AlSbO3 (Pm-3m) / DFT (PBE) / volume: 11 Å³ per atom
rhombohedral sodium niobate (NaNbO3) (R3m) / GW (G0W0@PBE) / theoretical band gap: 3.9 eV [lab value: NaNbO3 (orthorhombic perovskite, Pbcm): band gap = 3.45 eV]
ScHfMo2Ga2 (Amm2), -3% uniaxial strain along [010] / DFT (PBEsol) / longest distance from Mo to its first shell of neighbours: 3.103 Å / mean transverse strain: 0.945 %
tetragonal Hf3ZrSi4S4 (I4mm), -0.8% biaxial strain parallel to (100) / DFT (PBE) / lattice constant c: 16.11 Å / density: 7.200 g/cm³ / mean distance to the nearest neighbour: 2.582 Å / shortest distance from S to its first shell of neighbours: 2.632 Å / longest distance from S to its first shell of neighbours: 3.168 Å / strain normal to the (100) plane: 0.402 %